Computed values

RbCuSc2Se4 in Cmcm / r2SCAN+rVV10 / ρ: 4.92 g/cm3 / energy above the convex hull of competing phases: 28 meV per atom / cohesive energy of the solid: 4.60 eV per atom